Simulation summary

wz-AlN with a cation-site Y concentration of 8.33%, (0001) film at 0% biaxial strain, one quasi-random Al44Y4N48 cell, single domain
functional: PBEsol
remark: the same calculation in r2SCAN+rVV10 missed its lab check
piezoelectric constant d33,f of a clamped film (along its normal): 5.99 pm/V

polar orthorhombic (Pca21) ZrO2 with Er on 6.25% of the cation sites and compensating vacancies on 1.56% of the O sites, (001) film at 0% biaxial strain, one quasi-random Zr30Er2O63 cell, single domain, axis 1 the long one and 3 along the polarization as counted from fluorite
functional: PBEsol
remark: not checked against measurements
piezoelectric constant d33,f of a clamped film (along its normal): -3.83 pm/V

HfO2 in space group Pca2₁ (No. 29), (101) film at -1% biaxial strain, single domain, axis 1 the long one and 3 along the polarization as counted from fluorite
functional: PBEsol
remark: not checked against measurements
piezoelectric constant d33,f of a clamped film (along its normal): -4.07 pm/V

wz-AlN with a cation-site Y concentration of 33.3%, (0001) film at -3% biaxial strain, one quasi-random Al32Y16N48 cell, single domain
functional: PBEsol
remark: the same calculation in r2SCAN+rVV10 missed its lab check
piezoelectric constant d33,f of a clamped film (along its normal): 5.36 pm/V

polar Pca2₁ phase of ZrO2 with 3.12 cat.% Mg and compensating vacancies on 1.56% of O sites, (001) film at -3% biaxial strain, one quasi-random Zr31MgO63 cell, single domain, axis 1 the long one and 3 along the polarization as counted from fluorite
functional: r2SCAN+rVV10
remark: not checked against measurements; functionals disagree widely
piezoelectric constant d33,f of a clamped film (along its normal): -0.66 pm/V

polar orthorhombic (Pca21) ZrO2, (011) film at -2% biaxial strain, single domain, axis 1 the long one and 3 along the polarization as counted from fluorite
functional: r2SCAN
remark: not checked against measurements
piezoelectric constant d33,f of a clamped film (along its normal): -1.02 pm/V

wurtzite AlN co-doped with Mg (8.33% of cation sites) and Hf (8.33% of cation sites), (0001) film at -3% biaxial strain, one quasi-random Al40Mg4Hf4N48 cell, single domain
functional: LDA
remark: the same calculation in r2SCAN+rVV10 missed its lab check
piezoelectric constant d33,f of a clamped film (along its normal): 3.78 pm/V

wurtzite GaN with In on 8.33% of the cation sites, (0001) film at -1% biaxial strain, one quasi-random Ga44In4N48 cell, single domain
functional: PBEsol
remark: the same calculation in r2SCAN+rVV10 missed its lab check
piezoelectric constant d33,f of a clamped film (along its normal): 1.79 pm/V

HfO2:Sn (Pca2₁, Sn on 6.25% of cation sites), (111) film at 0% biaxial strain, one quasi-random Hf30Sn2O64 cell, single domain, axis 1 the long one and 3 along the polarization as counted from fluorite
functional: r2SCAN
remark: not checked against measurements
piezoelectric constant d33,f of a clamped film (along its normal): -2.50 pm/V

Si-doped wurtzite AlN with Si on 6.25% of cation sites and charge-compensating vacancies on 2.08% of cation sites, (0001) film at +1% biaxial strain, one quasi-random Al44Si3N48 cell, single domain
functional: PBEsol
remark: the same calculation in r2SCAN+rVV10 missed its lab check
piezoelectric constant d33,f of a clamped film (along its normal): 5.71 pm/V

HfO2:Ti (Pca2₁, Ti on 6.25% of cation sites), (001) film at -1% biaxial strain, one quasi-random Hf30Ti2O64 cell, single domain, axis 1 the long one and 3 along the polarization as counted from fluorite
functional: r2SCAN
remark: not checked against measurements
piezoelectric constant d33,f of a clamped film (along its normal): -2.60 pm/V

polar Pca2₁ phase of Hf0.5Zr0.5O2 with 6.25 cat.% Gd and compensating vacancies on 1.56% of O sites, (001) film at +2% biaxial strain, one quasi-random Hf15Zr15Gd2O63 cell, single domain, axis 1 the long one and 3 along the polarization as counted from fluorite
functional: r2SCAN+rVV10
remark: not checked against measurements
piezoelectric constant d33,f of a clamped film (along its normal): -6.16 pm/V

wurtzite Al0.67Sc0.33N with Ga on 16.7% of the cation sites, (0001) film at +1% biaxial strain, one quasi-random Al24Sc16Ga8N48 cell, single domain
functional: r2SCAN+rVV10
remark: this method missed its lab check
piezoelectric constant d33,f of a clamped film (along its normal): 13.99 pm/V

wurtzite GaN co-doped with Ca (8.33% of cation sites) and Zr (8.33% of cation sites), (0001) film at -2% biaxial strain, one quasi-random Ga40Ca4Zr4N48 cell, single domain
functional: PBEsol
remark: the same calculation in r2SCAN+rVV10 missed its lab check
piezoelectric constant d33,f of a clamped film (along its normal): 2.30 pm/V

wz-GaN with a cation-site La concentration of 16.7%, (0001) film at +2% biaxial strain, one quasi-random Ga40La8N48 cell, single domain
functional: PBEsol
remark: the same calculation in r2SCAN+rVV10 missed its lab check
piezoelectric constant d33,f of a clamped film (along its normal): 4.91 pm/V

wz-ZnO with a cation-site Be concentration of 25%, (0001) film at -2% biaxial strain, one quasi-random Zn36Be12O48 cell, single domain
functional: r2SCAN+rVV10
remark: this method missed its lab check; linear only in small strains
piezoelectric constant d33,f of a clamped film (along its normal): 2.18 pm/V